1. cubic F6KRe (space group Fm-3m), ε_[110] = +2%, uniaxial: WC (remark: doubtful: the average over energy may be far from the value at the Fermi level itself, and can even change the other way) density of states within about 0.2 eV of the Fermi level 1.031 states/eV per atom
2. Heusler Fe2SnTi (space group Fm-3m): PBEsol density of states within about 0.2 eV of the Fermi level 0.270 states/eV per atom, mean Fermi velocity 1.531 10⁵ m/s, shear modulus (Hill average) 117.5 GPa, Young's modulus (Hill average) 296.7 GPa, elastic constant C11 359.8 GPa, elastic constant C12 131.9 GPa
3. monoclinic Mo4Ta (space group C2/m): optB88-vdW density of states within about 0.2 eV of the Fermi level 0.533 states/eV per atom
4. cubic Br3HgK (space group Pm-3m): r2SCAN density of states within about 0.2 eV of the Fermi level 0.148 states/eV per atom